Calculations on Cl$_4$F$_2$Rb$_2$Rh [C2/m, #12] with r2SCAN+rVV10 shifted to the HSE06 gap yield a refractive index (589 nm, nearly ⊥ bc plane) of 1.24, a refractive index at 589 nm at 9° to the c axis of 1.71 and an index of refraction along b at a wavelength of 589 nm of 1.82.
With r2SCAN+rVV10 shifted to the HSE06 gap, we obtain for Ba$_2$Cu$_2$Se$_5$Zr [C2/m, #12] a principal refractive index at 589 nm (14° from a) of 2.97, an index of refraction along b at a wavelength of 589 nm of 3.47 and a refractive index at 589 nm at 12° to the c axis of 4.32.
With r2SCAN+rVV10 shifted to the HSE06 gap, we obtain for LiTl2TaS4 [C2] an index of refraction along b at a wavelength of 589 nm of 2.72, a refractive index at 589 nm at 12° to the c axis of 2.75 and a principal refractive index at 589 nm (53° from a) of 2.77.
With r2SCAN shifted to the HSE06 gap, we obtain for CsF$_6$Os [R-3m, #166] a refractive index perpendicular to the c axis at 589 nm of 1.57 and an index of refraction for c-polarized light (589 nm) of 1.58.
Calculations on CdCl$_6$TbTl [P-31c, #163] with r2SCAN+rVV10 shifted to the HSE06 gap yield a refractive index perpendicular to the c axis at 589 nm of 1.85 and an index of refraction for c-polarized light (589 nm) of 1.84.
With r2SCAN+rVV10 shifted to the HSE06 gap, we obtain for C$_8$H$_{20}$N$_4$P$_2$S$_2$ [P2$_1$/c, #14] a refractive index at 589 nm for light polarized along a of 1.71, an index of refraction along b at a wavelength of 589 nm of 1.73 and a refractive index at 589 nm normal to the ab plane of 2.03.
Calculations on MgMn$_2$O$_4$ [P2$_1$, #4] with r2SCAN+U shifted to the HSE06 gap yield a principal refractive index at 589 nm (30° from a) of 2.31, an index of refraction along b at a wavelength of 589 nm of 2.33 and a refractive index at 589 nm at 17° to the c axis of 2.47.
Calculations on O$_4$PmPu [R-3m, #166] with r2SCAN shifted to the HSE06 gap yield a refractive index perpendicular to the c axis at 589 nm of 2.45 and an index of refraction for c-polarized light (589 nm) of 2.48.